Simulation summary

monoclinic AgBi2Se3Cl(010) surface (#11), 8.2 Å film | MS1 (remark: doubtful: it includes the strain energy of another functional's geometry) | specific surface energy: 0.24 J/m²
SrRh2Sn2 (P4/nmm), (100) surface, 6.8 Å film | optPBE-vdW (remark: doubtful: it includes the strain energy of another functional's geometry) | specific surface energy: 0.99 J/m²
monoclinic MgSbSe2I(100) surface (#12), 19.8 Å film | PET-OMat-S (machine-learned potential) | specific surface energy: 0.13 J/m²
Ti2RuCoSi2 (Pmn21), (010) surface, 12.2 Å film | PET-OMat-S (machine-learned potential) | specific surface energy: 2.53 J/m²
BaSi (Pnma), (010) surface, 10.2 Å film | HSE06 hybrid DFT (remark: doubtful: it includes the strain energy of another functional's geometry) | specific surface energy: 0.55 J/m²
cubic WRh3(111) surface (#221), 11.0 Å film | vdW-DF3-opt2 (remark: doubtful: it includes the strain energy of another functional's geometry) | specific surface energy: 2.58 J/m²
tetragonal Ti4VGe3(101) surface (#140), 6.6 Å film | r2SCAN meta-GGA | specific surface energy: 2.00 J/m²
tetragonal NbAu4Ag(110) surface (#123), 8.1 Å film | MS-PBEl (remark: doubtful: it includes the strain energy of another functional's geometry) | specific surface energy: 1.31 J/m²
PtNiSb4 (P2/m), (110) surface, 12.6 Å film | WC (remark: doubtful: it includes the strain energy of another functional's geometry) | specific surface energy: 0.83 J/m²
CaNiO3 (I4/mcm), (100) surface, 7.6 Å film | HSE06 hybrid DFT (remark: doubtful: it includes the strain energy of another functional's geometry) | specific surface energy: 0.79 J/m²
orthorhombic LaSn(001) surface (#63), 13.2 Å film | HSE06 hybrid DFT (remark: doubtful: it includes the strain energy of another functional's geometry) | specific surface energy: 0.83 J/m²
Ti2Au3 (P4/nmm), (100) surface, 11.8 Å film | r2SCAN meta-GGA (remark: doubtful: it includes the strain energy of another functional's geometry) | specific surface energy: 1.90 J/m²
TiNiAl2 (P3m1), (11-20) surface, 7.0 Å film | BEEF-vdW (remark: doubtful: it includes the strain energy of another functional's geometry) | specific surface energy: 1.44 J/m²
monoclinic FrVTe2(001) surface (#15), 5.6 Å film | PBEsol+SOC (remark: doubtful: it includes the strain energy of another functional's geometry) | specific surface energy: 0.39 J/m²
tetragonal Sr2Pd2Ag(100) surface (#127), 11.1 Å film | r2SCAN+SOC (remark: doubtful: it includes the strain energy of another functional's geometry) | specific surface energy: 0.76 J/m²
Ir3Ni (I4/mmm), (100) surface, 5.6 Å film | DFT (PBEsol) | specific surface energy: 3.13 J/m²
monoclinic CoCrP2(010) surface (#11), 7.7 Å film | PET-OMat-S (machine-learned potential) | specific surface energy: 1.80 J/m²
hexagonal Mg3Hf3Zr(0001) surface (#176), 9.9 Å film | HSE06 hybrid DFT (remark: doubtful: it includes the strain energy of another functional's geometry) | specific surface energy: 1.37 J/m²
monoclinic ScInZnSe3(001) surface (#11), 9.7 Å film | N12 (remark: doubtful: it includes the strain energy of another functional's geometry) | specific surface energy: 0.30 J/m²
tetragonal Ru2Co2CuAl5(110) surface (#123), 8.4 Å film | HSE06 hybrid DFT (remark: doubtful: it includes the strain energy of another functional's geometry) | specific surface energy: 2.17 J/m²
rhombohedral Ni3Ag3Sn2(11-20) surface (#166), 6.5 Å film | MACE-MPA-0 (machine-learned potential) | specific surface energy: 0.88 J/m²
monoclinic Al3BNP3(010) surface (#8), 8.7 Å film | HSE06 hybrid DFT | specific surface energy: 0.53 J/m²
tetragonal Hf2Au3(110) surface (#129), 9.9 Å film | HSE06 hybrid DFT (remark: doubtful: it includes the strain energy of another functional's geometry) | specific surface energy: 1.45 J/m²
PdCu3 (I4/mmm), (100) surface, 9.2 Å film | r2SCAN+SOC (remark: doubtful: it includes the strain energy of another functional's geometry) | specific surface energy: 1.72 J/m²